Calculated properties

Task: estimate the ωB97X-D3(BJ) result for gaseous ScCl2(NiPr2) (name: dichloro(diisopropylamido)scandium).
Answer: Sc-Cl distance (center to ligand) 2.324 Å, Sc-N distance 1.936 Å, Cl-Sc-Cl angle 125 degrees, smallest Cl-Sc-N angle 117 degrees and largest Cl-Sc-N angle 118 degrees